crystal & space group & case & functional & remark & E$_{vac}$ − E$_{CBM}$ [eV] & lab value \\
\hline
ordered KTe$_{0.5}$Se$_{1.5}$ & P2$_{1}$/c & (0 0 1) slab, film thickness 12.5 Å & DFT (r2SCAN) & - & 3.31 & - \\
F$_{6}$Fr$_{3}$Ir & Fm$\bar{3}$m & (1 1 0) slab, film thickness 13.6 Å & hybrid DFT (HSE06) & doubtful: the cells may differ in a second way, such as a distortion that only some of them made, so their differences needn't come from the stated change & 1.46 & - \\
InSbO3 & - & Ge substituting for In in a sheet, 1 in 6 & sX-LDA & - & 2.85 & - \\
CdHg$_{3}$MgS$_{5}$ & R3m & (11$\bar{2}$0) slab, film thickness 6.2 Å & hybrid DFT (HSE06) & - & 4.02 & - \\
Cl$_{2}$CsFHg & P2$_{1}$/m & (0 1 0) slab, film thickness 11.2 Å & MS-B86bl & - & 3.11 & - \\
Cd$_{2}$Hg$_{2}$S$_{5}$Zn & Cm & (0 1 0) slab, film thickness 8.1 Å & hybrid DFT (HSE06) & - & 4.18 & - \\
Hf$_{2}$S$_{7}$Se$_{3}$Zr$_{3}$ & Cm & 2D sheet, thickness 1 layer & HSE06+D3 & - & 4.97 & - \\
YBO2Se & Cmc21 & (100) surface, 5.6 Å film & hybrid DFT (HSE06) & - & 1.89 & - \\
SSb$_{6}$Te$_{8}$ & - & 2D sheet & hybrid DFT (HSE06) & doubtful & 4.40 & - \\
Ba$_{2}$Br$_{2}$HgO$_{2}$ & C2/m & (0 1 0) slab, film thickness 10.6 Å & WC & - & 2.00 & - \\
Rh2O3(II)-type indium oxide & - & (0 1 0) slab, film thickness 11.1 Å & DFT (LDA) & - & 6.51 & In2O3 (Ia-3): electron affinity 4.45 eV \\
AsP$_{5}$ & Cm & 2D sheet, thickness of 2 layers & HSE06+D3 & doubtful & 4.08 & - \\
O$_{3}$TiTl$_{2}$ & Pnma & (1 0 0) slab, film thickness 18.9 Å & DFT (r2SCAN) & - & 2.61 & - \\
S$_{5}$Se$_{5}$Sn$_{3}$Zr$_{2}$ & Cm & 2D sheet, thickness of 2 layers & r2SCAN+D3(BJ) & - & 5.94 & - \\
barium tellurate & P2$_{1}$/c & (0 0 1) slab, film thickness 6.8 Å & MGGAC & - & 2.06 & - \\
BaBiCdF & P4/nmm & (1 0 0) slab, film thickness 6.9 Å & HISS+SOC & - & 2.49 & - \\